Simulation summary

Q: What does r2SCAN meta-GGA give for an O atom (of a hydroxyl; neighbours Zn at 1.99 Å (which has 4 O), Zn at 2.05 Å (4 O), In at 2.50 Å (4 O); H at 0.974 Å; 0.97 Å from the defect) at interstitial H (charge -1; as a hydroxyl; nearest metals Zn at 2.5 Å, Zn at 2.5 Å, In at 2.6 Å, Ga at 2.7 Å and Ga at 2.9 Å) in underdense amorphous InGaZnO4 of density 5.53 g/cm³ (remark: not checked against measurements; a learned potential made the glass; metals trap two of the electrons, and in HSE06 such forms are almost never as stable as charge +1; without the cell's charged background, about 0.2 eV higher per unit of positive charge; with the core hole its sign may differ)?
A: The initial-state O 1s binding-energy shift (relative to its element's mean in the defect-free film) is -0.07 eV and the initial-state O 1s binding-energy shift (relative to the same atom without the defect) is 0.25 eV.